Simulation summary

the reaction Al(CH3)F* → AlF* + CH3* on Al-terminated Ni2Al3(10-11) / rev-vdW-DF2 (remark: the barrier may be too low, as DFT didn't follow the whole path) / aluminum-carbon distance in the activated complex (bond being broken) 2.53 angstrom / ν‡ (magnitude of the imaginary frequency, fixed slab) 62 cm⁻¹ / net adsorbate charge at the transition state from Bader analysis -0.76 e / zero-point vibrational energy correction to the forward reaction barrier -0.02 eV
AlH(CH$_3$)$_2$* → AlH(CH$_3$)* + CH$_3$* step on a mixed Al/Sc-terminated Al$_3$Sc(111) slab carrying 8.6 co-adsorbed Cl per nm², supercell area of 1.16 nm² / rev-vdW-DF2 / aluminum-carbon distance in the activated complex (bond being broken) 2.67 angstrom / ν‡ (magnitude of the imaginary frequency, fixed slab) 99 cm⁻¹ / zero-point vibrational energy correction to the forward reaction barrier 0.03 eV